DFT results

- Mg6ZnIn2 [P-62m], neutral vacancy on the magnesium sublattice (VMg) (12-fold site), periodic cell with 27 atoms: vdW-DF2 density of states N(E) averaged over approximately E_F ± 0.4 eV 0.407 states/eV per atom
- Ag4AlGa [Pmc21]: r2SCAN density of states N(E) averaged over approximately E_F ± 0.4 eV 0.265 states/eV per atom
- MgZn5S5Se [P3m1], substitutional tellurium on the selenium site (TeSe), sublattice concentration 1/4: PBEsol+D3(BJ) (remark: doubtful: it includes the strain energy of another functional's geometry) ΔE_sub 1.1 eV
- CaTiF6 [C2/m], (100) surface, 12.3 Å film: optB88-vdW (remark: doubtful: this method may have relaxed the cell to another structure than the given one) E_vac − E_VBM 9.3 eV